{"formula": "gas-phase dissociative ionization e⁻ + TaCl4(OSiMe3) → TaCl4⁺ + OSiMe3 + 2 e⁻", "xc": "r²SCAN-D4//ωB97X-D3(BJ)", "remark": "not checked against measurements", "thermochemical threshold at 0 K [eV]": 11.88}
{"formula": "gas-phase dissociative ionization e⁻ + LaCl3(SMe2) → LaCl3 + Me2S⁺ + 2 e⁻", "xc": "r²SCAN-D4//ωB97X-D3(BJ)", "remark": "not checked against measurements", "thermochemical threshold at 0 K [eV]": 9.44}
{"formula": "the gas-phase dissociative ionization e⁻ + GaMe2(NMe2) → GaMe2⁺ + NMe2 + 2 e⁻", "xc": "r²SCAN-D4//ωB97X-D3(BJ)", "remark": "not checked against measurements", "thermochemical threshold at 0 K [eV]": 9.18}
{"formula": "electron-impact ion-pair formation from gas-phase LuI3 giving LuI2⁺ and I⁻", "xc": "CCSD(T)//ωB97X-D3(BJ)", "remark": "not checked against measurements", "thermochemical threshold at 0 K [eV]": 7.55}
{"formula": "electron-impact ion-pair formation from gas-phase CFBr2I giving CBr2I⁺ and F⁻", "xc": "ωB97M-V//ωB97X-D3(BJ)", "remark": "not checked against measurements", "thermochemical threshold at 0 K [eV]": 8.77}
{"formula": "gas-phase dissociative electron attachment e⁻ + Si(O)MeCl → SiOCl⁻ + CH3", "xc": "PBE0-D3(BJ)//ωB97X-D3(BJ)", "remark": "not checked against measurements", "thermochemical threshold at 0 K [eV]": 0.56}
{"formula": "the gas-phase dissociative ionization e⁻ + SnH3(SMe) → SnH2(SMe)⁺ + H + 2 e⁻", "xc": "B2GP-PLYP-D3(BJ)//ωB97X-D3(BJ)", "remark": "not checked against measurements", "thermochemical threshold at 0 K [eV]": 9.97}
{"formula": "the gas-phase dissociative ionization e⁻ + Pd(acac)2 → Pd(acac) + acac⁺ (rearranged) + 2 e⁻", "case": "acac: acetylacetonato", "xc": "B2GP-PLYP-D3(BJ)//ωB97X-D3(BJ)", "remark": "not checked against measurements", "thermochemical threshold at 0 K [eV]": 11.92}
{"formula": "fragmentation of an isolated Sc(OH)2 molecule into Sc(OH)⁻ and OH upon electron attachment", "xc": "CCSD(T)//ωB97X-D3(BJ)", "remark": "not checked against measurements", "thermochemical threshold at 0 K [eV]": 4.76}
{"formula": "the gas-phase dissociative electron attachment e⁻ + AlH2(nPr) → AlH2⁻ + nPr", "xc": "CCSD(T)//ωB97X-D3(BJ)", "remark": "not checked against measurements", "thermochemical threshold at 0 K [eV]": 2.17}
{"formula": "the gas-phase ion-pair formation e⁻ + RuH2(PF3)4 → RuH2(PF3)3⁺ (rearranged) + PF3⁻ + e⁻", "xc": "ωB97M-V//ωB97X-D3(BJ)", "remark": "not checked against measurements", "thermochemical threshold at 0 K [eV]": 10.29}
{"formula": "the gas-phase ion-pair formation e⁻ + c-C4H2F4 → C4HF4⁺ (SMILES FC1(F)[C]=CC1(F)F) (rearranged) + H⁻ + e⁻", "case": "parent molecule: 3,3,4,4-tetrafluorocyclobutene", "xc": "PBE0-D3(BJ)//ωB97X-D3(BJ)", "remark": "not checked against measurements", "thermochemical threshold at 0 K [eV]": 11.86}
{"formula": "the gas-phase ion-pair formation e⁻ + RuO3F2 → RuO2F2⁺ + O⁻ + e⁻", "xc": "CCSD(T)//ωB97X-D3(BJ)", "remark": "not checked against measurements; some of this molecule's thresholds have a large triples correction", "thermochemical threshold at 0 K [eV]": 11.40}
{"formula": "the gas-phase dissociative ionization e⁻ + SiH2FI → SiH2F + I⁺ + 2 e⁻", "xc": "CCSD(T)//ωB97X-D3(BJ)", "remark": "not checked against measurements", "thermochemical threshold at 0 K [eV]": 13.50}
{"formula": "the gas-phase dissociative ionization e⁻ + GeBr3I → GeBr3⁺ + I + 2 e⁻", "xc": "r²SCAN-D4//ωB97X-D3(BJ)", "remark": "not checked against measurements", "thermochemical threshold at 0 K [eV]": 10.51}
{"formula": "gas-phase dissociative electron attachment e⁻ + GeMe3(NMe2) → GeMe2(NMe2)⁻ + CH3", "xc": "r²SCAN-D4//ωB97X-D3(BJ)", "remark": "not checked against measurements", "thermochemical threshold at 0 K [eV]": 1.78}
{"formula": "the gas-phase dissociative electron attachment e⁻ + ZnMe2(NHMe2) → ZnMe(NHMe2)⁻ (as loosely held pieces) + CH3", "xc": "PBE0-D3(BJ)//ωB97X-D3(BJ)", "remark": "not checked against measurements", "thermochemical threshold at 0 K [eV]": 2.41}
{"formula": "gas-phase dissociative electron attachment e⁻ + GeEt3 → GeEt2 + C2H5⁻", "xc": "PBE0-D3(BJ)//ωB97X-D3(BJ)", "remark": "not checked against measurements", "thermochemical threshold at 0 K [eV]": 2.35}
{"formula": "gas-phase dissociative electron attachment e⁻ + BMe2(NEt2) → BMe(NEt2) + CH3⁻", "xc": "ωB97M-V//ωB97X-D3(BJ)", "remark": "not checked against measurements", "thermochemical threshold at 0 K [eV]": 4.40}
{"formula": "electron-impact ion-pair formation from gas-phase SF5Cl giving SF4Cl⁺ and F⁻", "xc": "r²SCAN-D4//ωB97X-D3(BJ)", "remark": "not checked against measurements", "thermochemical threshold at 0 K [eV]": 9.98}
{"formula": "gas-phase dissociative ionization e⁻ + InMe2(acac) → InMe(acac) + CH3⁺ + 2 e⁻", "case": "acac: acetylacetonato", "xc": "ωB97M-V//ωB97X-D3(BJ)", "remark": "not checked against measurements", "thermochemical threshold at 0 K [eV]": 12.59}
{"formula": "gas-phase dissociative electron attachment e⁻ + ScCl3(NCMe) → ScCl2(NCMe) + Cl⁻", "case": "NCMe: acetonitrile", "xc": "ωB97M-V//ωB97X-D3(BJ)", "remark": "not checked against measurements", "thermochemical threshold at 0 K [eV]": 1.42}
{"formula": "gas-phase dissociative electron attachment e⁻ + SnH(OMe)3 → Sn(OMe)3 + H⁻", "xc": "ωB97M-V//ωB97X-D3(BJ)", "remark": "not checked against measurements", "thermochemical threshold at 0 K [eV]": 2.23}
{"formula": "the gas-phase dissociative electron attachment e⁻ + Ta(NtBu)(OH) → Ta(NtBu) + OH⁻", "xc": "PBE0-D3(BJ)//ωB97X-D3(BJ)", "remark": "not checked against measurements", "thermochemical threshold at 0 K [eV]": 3.52}